First-principles data

Crystal	Case	Functional	r_min(Mn–As), charge state q = +2 [Å]	r_min(Mn–As), charge state q = +1 [Å]
CuAu-ordered GaAlAs2	Mn at an interstitial site, alloy with an ordered atomic arrangement	HSE06	2.51	2.45